Simulation summary

r2SCAN+U predicts that La2ZnNiO6 (R-3) has an incompressibility of 175 GPa.
r2SCAN meta-GGA predicts that SrMg2Pt (Cmcm) has a hyperbolic spectral bandwidth Δ(ħω) of 0.00 eV and an interband ε_2 averaged over 800–2500 nm of 32.
r2SCAN meta-GGA predicts that La2RuCu (Amm2) has a volume-normalized absorption cross section of a small nanosphere in water (400–700 nm) of 14 μm²/μm³ and a volume-normalized absorption cross section of a small nanosphere in water (700–1350 nm) of 3.8 μm²/μm³.
r2SCAN meta-GGA predicts that Ca6Pd5Ag (Cmmm) has a volume of 22.0 Å3/atom.
r2SCAN+rVV10 gives Rb4Ta2S11 (Pca2_1) an E_coh with spin-orbit coupling of 4.20 eV/atom.
r2SCAN meta-GGA gives CrRu2Ir (P4/mmm) a mean atoms-in-molecules (AIM) charge on Cr of 0.99 e, a mean atoms-in-molecules (AIM) charge on Ru of -0.11 e and a mean atoms-in-molecules (AIM) charge on Ir of -0.77 e.
r2SCAN+rVV10 predicts that Ca11Zn6Sb12 (C2/m) has a mean atoms-in-molecules (AIM) charge on Ca of 1.41 e, a mean atoms-in-molecules (AIM) charge on Zn of 0.15 e and a mean atoms-in-molecules (AIM) charge on Sb of -1.37 e.
HSE06 hybrid DFT predicts that copper molybdate-III has a calculated smallest direct band-gap energy E_g,dir of 3.26 eV.